Computed values

1. α-cristobalite SiO2(101) with 4.9 single silanols per nm², N atom (in C6H20InN3; bonded to 2 C and In; accepting an H bond from O) of reacted In(NMe2)3 (turned into C6H20InN3 (with H2 from the slab, on O)), coverage 0.61 per nm²: r2SCAN+rVV10 (remark: other products may be lower) shortest N–C bond 1.46 Å, longest N–C bond length 1.47 Å, d_N-In 2.15 Å, H···A hydrogen-bond length (accepted from O) 1.57 Å, height relative to the topmost heavy atom of the surface before adsorption 1.6 Å